* WTe2O7 in Pmn21, orthorhombic: r2SCAN+D4 calculated least direct gap 3.73 eV
* Si4ON4 in Pmc21: HSE calculated least direct gap 4.60 eV